Calculated properties

the gas-phase dissociative electron attachment e⁻ + GaMe2(NC4H8) → GaMe(NC4H8)⁻ + CH3, ligand: pyrrolidino / B2GP-PLYP-D3(BJ)//ωB97X-D3(BJ) (remark: not checked against measurements) / thermodynamic energy threshold E_thr at 0 K: 2.00 eV
Ge(100)-(2×1), with one OH and one H on each dimer, and every OH on the same side of the row, band of the symmetric C-H stretch of CH3 bonded to N (6 modes per cell) at the reacting site after the step O-H* + Hf(NMe2)4 → O-Hf(NMe2)3* + HNMe2, 1.3 nm² cell / PBEsol (remark: the product may have lower forms) / average length of the stretching bonds: 1.111 Å